Calculated properties

HSE06 run on Ag2In2Te3S in C2, (110) surface, ending in Te over In, from the bulk band edges finished: ionization potential = 5.56 eV